Computed values

Formula, Symmetry, Theory, Bulk modulus K [GPa]
monoclinic ordered MoS0.5Se0.5Te, #6, rVV10, 46
Ti4CN2, I4/mmm, PET-OMat-S (machine-learned potential), 216
trigonal In5GaAs2Sb4, #156, SG4, 47
orthorhombic WRu2Cu, #63, DFT (PBEsol), 298
tetragonal WPt3, #123, PET-OMAD-S (machine-learned potential), 277
tetragonal Rh3Mg2In, #123, PET-OMat-S (machine-learned potential), 122
monoclinic K2TlInBr4, #10, DFT (PBEsol), 18
orthorhombic CaYAgSSe2, #63, PET-MAD-S 1.6+D3(BJ) (machine-learned potential), 55
orthorhombic Ca2RhCuGa, #44, HISS, 59
monoclinic Mo2ReS5Te, #8, rVV10, 47
rhombohedral RbIrS2, #166, PET-MAD-S 1.6 (machine-learned potential), 74
rhombohedral AgNaSn2F6, #146, SevenNet-0 (machine-learned potential), 19
monoclinic NaSnH, #11, PET-MAD-S 1.6 (machine-learned potential), 21
rhombohedral BaPdCuGa, #160, PET-OMAD-S (machine-learned potential), 54
VPd, P4/nmm, PET-OMat-S (machine-learned potential), 179
MgZnSe2, P3m1, MACE-MPA-0 (machine-learned potential), 50